Calculated properties

HSE06 ΔSCF on r2SCAN+rVV10 geometries gives a Si atom (in C3H9Si; bonded to 3 C, and to Si of the surface) of the adsorbed product of the step SiMe3(NMe2) → SiMe3* + NMe2* on clean Si(100)-p(2×2) with buckled dimers (adsorbed at an areal density of 0.85/nm²) (remark: its lab check passed, but had no case like this; the product may have lower forms) an E$_{B}$(Si 2p3/2) (adsorbate-free surface E$_{vac}$ = 0, calibrated to one experimental line) of 104.94 eV and a binding energy offset of the silicon 2p3/2 photoemission peak from the substrate's own peak of 0.65 eV.
PBEsol ΔSCF on r2SCAN+rVV10 geometries gives a surface Si atom (bonded to 4 O, and to N of the adsorbate; 3.0 Å below the adsorbate-free surface's top heavy atom) beside intact adsorbed imidazole on amorphous SiO$_{2}$ bearing 4.1 fluorine atoms per square nanometer (adsorbed at an areal density of 0.69/nm²) (remark: its lab check passed, but had no case like this; one small patch, and a learned potential made the glass; the surface is metastable, as it has a lower form) an E$_{B}$(Si 2p3/2) (adsorbate-free surface E$_{vac}$ = 0, calibrated to one experimental line) of 108.96 eV and a binding energy offset of the silicon 2p3/2 photoemission peak from the substrate's own peak of -0.29 eV.